{"compound": "reaction Ru(acac)3(g) → Ru(s) + 9/2 C2H4(g) + 6 CO(g) + 3/2 H2(g)", "system": "acac: acetylacetonate", "method": "ωB97M-V with measured sublimation enthalpies", "remark": "this method missed its lab check", "reaction enthalpy ΔH at T = 298 K [eV]": 6.72}
{"compound": "Si0.5Ge0.5(100)-(2×1), with one Cl on each dimer atom", "system": "etch step (*Ge)(*Si)SiCl2 + HCl(g) → (*Ge)SiCl3 + *SiH (HCl breaking the Si-Si back bond; once the site has reacted with 1 HCl), 1.22 nm² cell", "method": "HSE06-D3(BJ)//r2SCAN+rVV10 with a ωB97M-V cluster correction", "remark": "not checked against measurements; includes the strain of a crowded layer; one random arrangement of the alloy; other bonds change too", "E_rxn (product minus isolated reactants) [eV]": -0.81}
{"compound": "reaction of H3PO4 with H3O⁺ in water that breaks the Si-O bond of Si(CH3)3-OSi(OH)3 (cluster model of a silylated oxide or low-k film)", "system": "3 further explicit waters, etchant at 1 mol/L, its parts already together, direct path with no adduct", "method": "ωB97M-V/SMD//B3LYP-D4", "remark": "this method missed its lab check", "free energy of the pre-reaction complex with respect to the isolated reactants at 25 °C [kJ/mol]": 27.0, "ΔG(separated reactants → product complex) at 25 °C [kJ/mol]": 17.4}
{"compound": "In2O3 (Ia-3) with Bi on 3.12% of the In sites (9.5×10²⁰ cm⁻³)", "system": "periodic array of neutral dopants, site beside 6 O, at the undoped r2SCAN lattice, site symmetry -3, no spin-orbit coupling", "method": "LAK on r2SCAN geometries", "remark": "not checked against measurements; another form is close in energy, and other methods may prefer it", "theoretical VBM-referenced mean energy of the in-gap impurity band (IB) [eV]": 1.01, "theoretical in-gap impurity band minimum (energy above the VBM) [eV]": 0.80, "theoretical upper edge of the dopant-induced band in the gap with respect to the valence-band maximum [eV]": 1.07, "filling factor of the impurity band within the energy gap [%]": 100, "percentage bismuth character of the dopant-induced band in the gap [%]": 24, "weight of the in-gap impurity band on the neighbors of Bi [%]": 59}
{"compound": "amorphous In-Ga oxide (In:Ga = 1:2)", "system": "In atom (with a share of the trapped electrons; neighbours O at 2.08, 2.15, 2.37 and 2.37 Å; nearest metal In at 2.86 Å; 4.79 Å from the defect) at interstitial H (charge -1; as a hydroxyl; nearest metals Ga at 2.5 Å, Ga at 2.5 Å, Ga at 2.5 Å, Ga at 2.6 Å and In at 2.8 Å)", "method": "r2SCAN", "remark": "not checked against measurements; a learned potential made the glass; metals trap two of the electrons, and in HSE06 such forms are almost never as stable as charge +1; includes a lasting rearrangement of the glass; without the cell's charged background, about 0.2 eV higher per unit of positive charge; with the core hole its sign may differ", "In 1s XPS binding energy shift (initial-state approximation) referenced to the mean of all In sites in the defect-free film [eV]": 0.23, "initial-state contribution to the In 1s binding energy shift, referenced to the same atom with no defect present [eV]": -0.16}
{"compound": "Al1 N1", "system": "S–Be complex (S_N–Be_Al), charge 0, atom: Al with 3 N at 1.85 to 1.86 Å and 1 S at 2.24 Å, 2.2 Å from the defect", "method": "r2SCAN", "ground-state q_Bader(Al) [e]": 2.38, "Bader charge difference Δq of Al (defective minus pristine crystal) [e]": -0.02}
{"compound": "the gas-phase ligand exchange Sn(CH3)4 + GeH4 → SnH(CH3)3 + GeH3CH3", "method": "transition-state theory with Eckart tunneling on CCSD(T)//ωB97X-D3(BJ)", "remark": "not checked against measurements; its basis overbinds saddles with such heavy atoms, so the barrier is probably too low", "log10 of the bimolecular rate constant in cm³/(molecule·s) at 100 °C (high-pressure limit)": -53.0, "log10 of the bimolecular rate constant in cm³/(molecule·s) at 200 °C (high-pressure limit)": -44.4, "log10 of the bimolecular rate constant in cm³/(molecule·s) at 300 °C (high-pressure limit)": -38.9, "log10 of the bimolecular rate constant in cm³/(molecule·s) at 400 °C (high-pressure limit)": -34.9}
{"compound": "C/Ag(100) (single adatom)", "method": "PBEsol", "remark": "the same calculation in r2SCAN+rVV10 missed its lab check on barriers; the saddle lies beneath the surface", "Ea for hopping along the fast-diffusion direction [eV]": 0.997}
{"compound": "one extra Sc atom in 7% F fluorosilicate glass (SiOF)", "system": "charge +1, mean over cells' lowest sites", "method": "r2SCAN", "remark": "this method missed its lab check; the glass is a bond-switching model", "shortest interatomic distance from Sc [angstrom]": 1.82}
{"compound": "Al3 Ti1", "space_group": "I4/mmm, #139", "system": "I in an interstitial position, most stable site, I takes a site of Al and pushes that atom out, I next to 4 Ti and 8 Al, host Al displaced off the lattice sites, I taken from I2 gas", "method": "r2SCAN", "remark": "not checked against measurements; the lowest interstitial has a host atom off its site, which may take a high barrier to reach; a lower, broken-up form of the interstitial isn't counted", "solution energy without ZPE correction [eV]": 5.14, "zero-point-corrected energy of solution ΔE_sol [eV]": 5.16}
{"compound": "Ga1 N1", "system": "Mn–B complex (Mn_Ga–B_Ga), charge +2, spin 1, about Cs symmetry, nucleus: Mn with 4 N at 1.69 to 1.85 Å, part of the defect and with the most spin", "method": "HSE06", "Voronoi atomic spin population ρ [electrons]": 2.167, "local s-channel spin population (PAW-sphere projection) [electrons]": 0.015, "l = 1 component of the spin population in the atom's PAW sphere [electrons]": -0.001, "atomic d spin population ρd (PAW sphere) [electrons]": 2.123}
{"compound": "bare tetragonal SrTiO3(001), TiO2-ended", "system": "ordered monolayer of the phosphonic acid C18H39O3P (R-PO(OH)2 → RPO3H* + H*, R = octadecyl, H* on a surface anion)", "method": "rev-vdW-DF2", "remark": "not checked against measurements; a small difference, which magnifies errors", "reaction energy per additional molecule as coverage goes from 2.20 to 3.30 nm⁻² (negative if favourable) [eV]": -5.1, "reaction energy per additional molecule as coverage goes from 3.30 to 4.95 nm⁻² (negative if favourable) [eV]": -2.4}
{"compound": "4H-SiC", "space_group": "P6_3mc, #186", "system": "vanadium on the Si site next to a Si antisite on the C site, 4H polytype, charge +2, spin 1/2, on the hexagonal site of C and the hexagonal site of Si, about Cs symmetry, nucleus: Si with 3 C at 1.77 to 1.92 Å and 1 V at 2.17 Å, 2.17 Å from the atom with the most spin, mean of 3 alike", "method": "PBEsol on HSE06 geometries", "Voronoi atomic spin population ρ [electrons]": 0.012}
{"compound": "otherwise clean GaAs(110) surface", "system": "reaction CH3* + H* → CH4(g) (recombinative desorption) at two bonded surface atoms (Ga-CH3 and N-H), 1.35 nm² cell", "method": "transition-state theory on ωB97M-V//r2SCAN+rVV10", "remark": "r2SCAN+rVV10 missed its lab check on barriers", "log k (base 10, s⁻¹), 400 °C": -2.8, "log k (base 10, s⁻¹), 550 °C": 0.1, "log k (base 10, s⁻¹), 700 °C": 2.1}
{"compound": "sapphire (Al2O3)", "system": "Co_i migration, path: the lowest for long-range travel along one line, charge +3", "method": "r2SCAN", "remark": "a change of spin could lower the barrier; a doubtful electronic state; not checked against measurements", "diffusion energy barrier [eV]": 2.93, "activation volume for migration (positive when the barrier increases with pressure) [Å^3]": 5.7}
{"compound": "an extra Ge atom in amorphous ZrO2", "system": "charge +4, mean over cells", "method": "r2SCAN+rVV10 on r2SCAN geometries", "remark": "not checked against measurements; a learned potential made the glass; a lower path may be missing; a saddle is unconfirmed", "ΔE‡ for 10 Å migration from the lowest-energy site [eV]": 4.11}
{"compound": "bare (110)-oriented Mo", "system": "band of the Mo-O stretch of O bonded to C and three Mo (mixed with the skeletal bend at Mo bonded to 10 Mo and O; the lower in wavenumber of 2 such; one mode per cell) at the reacting site before the step OMe* → O* + CH3* (earlier: OMe is adsorbed alone), 1.1 nm² cell", "method": "rev-vdW-DF2", "remark": "such values missed their lab check in r2SCAN+rVV10", "harm. freq. [cm-1]": 317}
{"compound": "amorphous SiO2 with 4.1 OH/nm²", "system": "band of the O-H stretch of hydrogen-bonded OH bonded to Si (the higher in wavenumber of 2 such; one mode per cell) at the reacting site before the step O-H* + O-Hf(OH)3* → (O)2Hf(OH)2* + H2O (earlier: HfCl4 binds at O-H and loses Cl as HCl, then H2O replaces the grafted group's Cl with OH, releasing HCl (three times)), 1.5 nm² cell", "method": "r2SCAN+rVV10", "remark": "such values missed their lab check in r2SCAN+rVV10; one small patch, and a learned potential made the glass; rough for a hydrogen-bonded group", "0→1 transition wavenumber (Morse oscillator estimate) [cm-1]": 3323}
{"compound": "rutile SnO2, clean (110) surface", "system": "ordered monolayer of the thiol C6H5F9S (R-SH → RS* + H*, R = 1H,1H,2H,2H-perfluorohexyl, H* on a surface anion), 1.86 molecules per nm², 2 per cell", "method": "optB88-vdW on rev-vdW-DF2 geometries", "remark": "not checked against measurements; sensitive to the slab's thickness", "SAM formation energy per molecule vs the unfunctionalized surface and gas-phase precursor (negative if exothermic) [eV]": -2.63}
{"compound": "amorphous InGaZnO_x (In/Ga/Zn molar ratio 5/1/3)", "system": "O atom (bonded to 2 In and 2 Zn; 3.49 Å from the defect) at an O vacancy holding one H (charge -1; as H on metal; the missing O was bonded to 4 In; nearest metals In at 1.8 Å, In at 1.9 Å, In at 2.1 Å, In at 2.8 Å and Ga at 3.7 Å)", "method": "LAK on r2SCAN geometries", "remark": "such values missed their lab check; a learned potential made the glass; it may ionize in a larger cell; metals trap two of the electrons, and in HSE06 such forms are almost never as stable as charge +1", "¹⁷O quadrupole coupling constant (C_Q) [MHz]": -1.32}
{"compound": "atomic Cl adsorbed on Ru/Si-terminated CsCl-type RuSi(110) precovered with 7.2 Cl per nm²", "system": "0.97 nm² cell", "method": "optB88-vdW//rev-vdW-DF2", "remark": "the same calculation in rev-vdW-DF2 missed its lab check on clean surfaces", "adsorbate binding energy (negative = attractive) [eV]": -2.66, "change in adsorption energy relative to the clean surface (positive = weaker binding) [eV]": 0.32}
{"compound": "gas-phase ligand exchange SiH3N(CH3)2 + SiH(CH3)3 → SiH4 + Si(CH3)3(N(CH3)2)", "method": "transition-state theory with Eckart tunneling on CCSD(T)//ωB97X-D3(BJ)", "remark": "not checked against measurements", "log10 of the bimolecular rate constant in cm³/(molecule·s) at 100 °C (high-pressure limit)": -32.6, "log10 of the bimolecular rate constant in cm³/(molecule·s) at 200 °C (high-pressure limit)": -29.1, "log10 of the bimolecular rate constant in cm³/(molecule·s) at 300 °C (high-pressure limit)": -26.7, "log10 of the bimolecular rate constant in cm³/(molecule·s) at 400 °C (high-pressure limit)": -25.1}
{"compound": "N migration (inward) at NiAl(100) (Al termination)", "system": "the most weakly bound atom of an adsorbed layer of 10.6 N atoms/nm² (7 per cell), with the others left on the surface, from its most stable site on the surface to that up to 2.15 Å deep", "method": "RPBE + harmonic transition-state theory on rescaled rev-vdW-DF2 geometries and vibrations", "remark": "not checked against measurements", "decadic logarithm of the 200 °C rate coefficient in s⁻¹": -48.7, "decadic logarithm of the 300 °C rate coefficient in s⁻¹": -37.9, "decadic logarithm of the 400 °C rate coefficient in s⁻¹": -30.3}
{"compound": "Ni(111) (clean surface)", "system": "ordered monolayer of the phosphonic acid C8H19O3P (R-PO(OH)2 → RPO3* + H2, R = octyl), 4.81 molecules per nm², 1 per cell", "method": "rev-vdW-DF2", "remark": "this kind of calculation missed its lab check", "ML thickness (top atom of uncoated substrate to top atom of film, leaving out H) [angstrom]": 10.9}
{"compound": "dimerized Si(100)-(2×1) with one terminal Si-Cl bond per dimer atom", "system": "etch step Cl(g) → Cl (on the site's own Si), with the surface's Ge-Si parted (the first reaction of Cl• near the Si-Si back bond of (*Ge)(*Si)SiCl2; once the site has reacted with 1 Cl2; Ge in place of one of the site's Si neighbours), 1.18 nm² cell", "method": "r2SCAN+rVV10", "remark": "not checked against measurements; includes the strain of a crowded layer; without the halogen atom's spin-orbit coupling", "pre-reaction adsorption energy (negative = favorable) [eV]": -0.43, "E_rxn (product minus isolated reactants) [eV]": -2.64}
{"compound": "Mg atom inserted into amorphous Ta75Si25", "system": "relaxed from the largest voids, mean over sites", "method": "RPBE on r2SCAN geometries", "remark": "the same calculation in r2SCAN missed its lab check; a learned potential made the glass; other atoms move most in some hops; single hops understate the barrier to diffusion", "activation energy of the lowest-barrier elementary jump [eV]": 0.98, "transition-state solution energy for the easiest hop, relative to bulk magnesium [eV]": 3.35}
{"compound": "dissociation of adsorbed SiH3Cl into adsorbed SiH3 and adsorbed Cl on the Si-terminated (011) surface of IrSi (b < a < c setting) precovered with 5.1 F per nm²", "system": "1.57 nm² cell", "method": "RPBE//rev-vdW-DF2", "remark": "it may split as it lands; the reactant is unbound in this method, so this means little", "transition-state energy relative to the adsorbed reactant [eV]": 2.05}
{"compound": "rutile TiO2", "system": "Ta on the Ti site, net spin 0 μB at charge +1 and 1 μB at charge 0", "method": "HSE06", "remark": "depends on the cell's size", "generalized coordinate change ΔQ, charge states +1/0 [amu^½ Å]": 1.63, "maximum displacement of any atom between the q = +1 and q = 0 geometries [angstrom]": 0.09}
{"compound": "a-Ga-Zn-O (cation ratio Ga:Zn = 5:1)", "system": "Ga atom (bonded to 4 O; 3.63 Å from the defect) at interstitial H (charge -1; as H on metal; nearest metals Ga at 1.7 Å, Ga at 1.9 Å, Ga at 2.7 Å, Ga at 3.3 Å and Ga at 3.4 Å)", "method": "LAK on r2SCAN geometries", "remark": "such values missed their lab check; a learned potential made the glass; usually not the lowest form at this charge", "C_Q(⁷¹Ga) [MHz]": -8.4}
{"compound": "polar orthorhombic (Pca21) Hf0.5Zr0.5O2 with C on 1.56% of the anion sites and compensating vacancies on 1.56% of the O sites", "system": "stress-free, one quasi-random Hf16Zr16CO62 cell, single domain, axis 1 the long one and 3 along the polarization as counted from fluorite", "method": "LDA", "remark": "not checked against measurements", "elastic tensor component C44 [GPa]": 82, "elastic tensor component C55 [GPa]": 85, "elastic tensor component C66 [GPa]": 118}
{"compound": "polar orthorhombic (Pca21) ZrO2 with C on 3.12% of the anion sites and compensating vacancies on 3.12% of the O sites", "system": "stress-free, Zr32C2O60 cell, single domain, axis 1 the long one and 3 along the polarization as counted from fluorite", "method": "PBEsol", "remark": "not checked against measurements", "stress-form piezoelectric constant (e33) [C/m²]": -0.78, "stress-form piezoelectric constant (e31) [C/m²]": -0.62, "stress-form piezoelectric constant (e32) [C/m²]": -1.17, "stress-form piezoelectric constant (e15) [C/m²]": -0.03, "stress-form piezoelectric constant (e24) [C/m²]": 0.96}
{"compound": "reaction Rh(EtCp)(chd)* → Rh(chd)* + (EtCp)* on Rh(111) precovered with 7.6 O per nm²", "system": "1.57 nm² cell, chd: 1,3-cyclohexadiene", "method": "RPBE//rev-vdW-DF2", "remark": "the layer has a lower arrangement that the search missed; counts from the reactant's rearranged layer; the top may be too high, as its layer is in a higher form than the reactant's; the search may have missed a lower arrangement of the layer; any barrier to entering the layer is left out; DFT didn't follow the whole path", "transition-state energy relative to the gas-phase reactant [eV]": 2.18}